Task: estimate the LAK on r2SCAN geometries result for a Ga atom (neighbours O at 1.83, 1.89 and 1.90 Å; H at 1.61 Å; nearest metal Zn at 3.01 Å; 1.61 Å from the defect) at an O vacancy holding two H (charge 0; as two H on metals; the missing O was bonded to 1 In, 1 Ga and 1 Zn; nearest metals Ga at 1.7 Å, Zn at 1.8 Å, In at 2.7 Å, Zn at 2.8 Å and In at 3.5 Å) in amorphous InGaZnO$_{4}$ with a low mass density of 5.24 g cm⁻³ (remark: such values missed their lab check; a learned potential made the glass).
Answer: quadrupole coupling C_Q of ⁷¹Ga 15.1 MHz and field-gradient asymmetry η 0.17